Computed values

crystal	symmetry	system	functional	result
tetragonal cobalt silicide (Co₃Si)	No. 139	(100) surface plane, 5.3 Å thick	GGA-PBEsol	average nearest-neighbour interatomic distance 2.377 Å; height difference between the highest and lowest nuclei in the film 3.586 Å; minimum interatomic distance 2.363 Å
rhombohedral cadmium chloride (CdCl₂)	No. 166	free-standing 2D crystal, number of layers: 1	r2SCAN+D3(BJ)	average nearest-neighbour interatomic distance 2.645 Å; thickness between the outermost atoms 2.906 Å; lattice parameter a 3.828 Å
hexagonal Ni-Cu compound Ni₅Cu	No. 187	(11-20) surface plane, 4.9 Å thick	GGA-PBEsol	average nearest-neighbour interatomic distance 2.370 Å; height difference between the highest and lowest nuclei in the film 3.615 Å; minimum interatomic distance 2.363 Å
tetragonal strontium beryllium nitride (SrBe₂N₂)	No. 140	(100) surface plane, 5.6 Å thick	HSE	average nearest-neighbour interatomic distance 1.718 Å; height difference between the highest and lowest nuclei in the film 4.253 Å; minimum interatomic distance 1.492 Å